First-principles data

[LDA] zirconium(IV) silicate (I4_1/amd), (110) surface plane, 7.0 Å film: ionization energy = 8.07 eV
[r²SCAN+D4] CCl2N2Sr2 (C2/m), (010) surface plane, 4.2 Å film: ionization energy = 5.40 eV
[HSE06@PBE] gallium aluminum arsenide Ga2AlAs3 (P3m1), (11-20) surface plane, 6.1 Å film: ionization energy = 5.52 eV
[PBEsol] Br3Cl3Cs2Ga2 (Fmm2), (110) surface plane, 7.5 Å film: ionization energy = 5.67 eV
[PBE] zinc-blende boron monophosphide (F-43m), (110) surface plane, 8.0 Å film: ionization energy = 5.68 eV
[LDA] I2Li4O, ultrathin sheet: ionization energy = 6.20 eV
[PBEsol] AlB3Ga2N6 (Cm), (010) surface plane, 8.6 Å film (remark: doubtful: the cells may differ in a second way, such as a distortion that only some of them made, so their differences needn't come from the stated change): ionization energy = 5.35 eV
[HSE06@PBE] antifluorite dirubidium selenide, (111) surface plane, 4.6 Å film: ionization energy = 3.63 eV
[r2SCAN] Cd2HgSTe2 (Imm2), (010) surface plane, 4.5 Å film: ionization energy = 5.44 eV
[PBEsol] tetragonal germanium(IV) oxide, (100) surface plane, 11.1 Å film: ionization energy = 8.38 eV
[HSE06@PBE] stishovite (silicon(IV) oxide), (001) surface plane, 5.4 Å film: ionization energy = 9.27 eV; vs expt.: SiO2 (amorphous): ionisation energy 9.4 eV
[rev-vdW-DF2] 1T-SSeSn, ultrathin sheet, 5 layers (remark: doubtful): ionization energy = 6.56 eV
[HSE06] Pb2SeSnTe2 (P-3m1), (10-10) surface plane, 11.8 Å film: ionization energy = 4.74 eV
[PBEsol] Al2B3P5 (Cm), (010) surface, 5.1 Å film: ionization energy = 5.09 eV
[PBE+D3] GaTeCl (Pnnm), sheet, 2 layers: ionization energy = 6.51 eV
[r²SCAN+rVV10] ZnHgTe2 (R3m), (11-20) surface, 11.3 Å film: ionization energy = 5.31 eV